DFT results

MgTe2O5 (010) with a LuNbO4 (110) overlayer
functional: r2SCAN+rVV10
work of interfacial separation: 1.57 J/m^2
shortest nearest-neighbor distance across the interface: 2.07 angstrom
interface dipole barrier: -0.984 eV

Ca2Si (100) covered by CoSi2 (111)
functional: r2SCAN+rVV10 with HSE06 band edges
remark: this method failed a lab check: a barrier's change between two metals on one substrate
Schottky barrier Φ_n: 0.662 eV
Schottky barrier Φ_p: 0.0143 eV